## Ni(Me-amd) adsorbed on Al/Ni-terminated NiAl(110), Me-amd: N,N'-dimethylacetamidinate
rev-vdW-DF2 results
shortest bond from adsorbate Ni to surface Ni: 2.26 Å
shortest bond from adsorbate Ni to surface Al: 2.37 Å
shortest bond from adsorbate N to surface Al: 1.96 Å
longest C-N bond length within the adsorbate: 1.47 Å
C-C bond length within the adsorbate: 1.51 Å
Ni-N bond length within the adsorbate: 1.86 Å

## Ni(Me-amd) adsorbed on Ni(111), Me-amd: N,N'-dimethylacetamidinate
rev-vdW-DF2 results
shortest bond from adsorbate Ni to surface Ni: 2.24 Å
shortest bond from adsorbate N to surface Ni: 1.94 Å
longest C-N bond length within the adsorbate: 1.48 Å
C-C bond length within the adsorbate: 1.51 Å
Ni-N bond length within the adsorbate: 1.96 Å